We ran PBEsol on Mg₂ZrO₄ (C2/m) and found that its hole effective mass mh* harmonically averaged over directions is 0.923 m_e, its isotropic shear modulus μ (Hill approximation) is 59.10 GPa, its Hill Young's modulus EH is 154.8 GPa, its νH is 0.309 and its polycrystalline longitudinal sound velocity is 7.548 km s⁻¹.

When KSnFI₂ (P2₁/m) is calculated with LDA, the calculated electronic band gap is 2.6 eV.

We ran r2SCAN+SOC on Si2CGe (Pmc21) and found that its density of states within about 0.4 eV of the Fermi energy is 0.068 states/eV per atom.

When Al₆PAs₅ (C2) is calculated with r2SCAN, the electron band mass is 0.31 m_e.

When copper-site titanium (Ti_{Cu}) in chalcopyrite CuAlTe₂ (substitution level 1/8) is calculated with r2SCAN, the net magnetic moment of the simulation cell (spin only) is 2.982 μB and the largest on-site spin moment is 1.714 μB.

When aluminum-site silicon (Si_{Al}) in NbNiAl₂ (P4/mmm) (substitution level 1/16) is calculated with PBEsol, the density of states within about 0.4 eV of the Fermi energy is 0.401 states/eV per atom.

We ran r2SCAN on Co₂B(100) (I4/mcm) (t_film = 7.4 Å) and found that its magnetic moment per atom is 0.9 μ_B/atom.

When Cu₂CdSiSe₂Te₂ (C2) is calculated with HSE06, the calculated maximum bandgap in the neighbourhood of the Fermi energy is 1.235 eV and the calculated HOMO-LUMO gap is 1.235 eV.

We ran r2SCAN on La₂Pd₄InAl (P3̄m1) and found that its E_form is -0.9 eV/atom.

We ran r2SCAN+D3(BJ) on an ultrathin sheet of ordered Sb₂S₁.₅Se₁.₅ (Pmc2₁) (N = 2 layers) and found that its hole effective mass mh* harmonically averaged over directions is 0.876 m_e.

We ran r2SCAN+D4 on RbLaS₂(112̄0) (R3̄m) (t_film = 6.4 Å) (remark: doubtful: it includes the strain energy of another functional's geometry) and found that its surface energy σ is 0.8 J/m2.

When InSn (P-6m2) is calculated with HISS (remark: doubtful), the density of states within about 0.4 eV of the Fermi energy is 0.415 states/eV per atom.